| crystal | symmetry | case | method | remark | result |
|---|---|---|---|---|---|
| HfO2(-111) (monoclinic, fluorinated, F coverage 18.3 nm⁻²) | - | surface Hf atom (bonded to 3 O and 4 F, and to N of the adsorbate; 2.0 Å below the adsorbate-free surface's top heavy atom) beside intact adsorbed HNMe2, coverage 0.76 per nm² | r²SCAN on r²SCAN+rVV10 geometries | the surface is metastable, as it has a lower form; a bond of the surface opens | Bader effective charge of hafnium in the ground state 2.71 e; Bader atomic charge q(Hf) in the core-hole final state, hole charge counted 2.85 e |
| α-Al2O3 | R-3c | hafnium on the aluminum site complexed with hafnium on the aluminum site, charge -2, atom: Hf with 6 O at 2.02 to 2.27 Å, part of the defect | DFT-r2SCAN | - | ground-state partial charge on hafnium from Bader analysis 1.82 e |
| β-Si3N4(0001) with 6.0 NH2 and 6.0 NH per nm² | - | Hf atom (in a molecule with no bond to the surface; bonded to O and 11 C) of intact adsorbed Hf(MeCp)2Me(OMe), coverage 0.67 per nm² | r²SCAN on r²SCAN+rVV10 geometries | - | Bader effective charge of hafnium in the ground state 2.21 e; Bader atomic charge q(Hf) in the core-hole final state, hole charge counted 2.13 e; adsorbate Bader electron gain in the core-hole state (overstates charge transfer) 0.06 |
| monoclinic ZrO2 | P21/c | hafnium on the zirconium site complexed with silicon on the zirconium site, charge 0, atom: Hf with 7 O at 2.04 to 2.27 Å, part of the defect | DFT-r2SCAN | - | ground-state partial charge on hafnium from Bader analysis 2.65 e |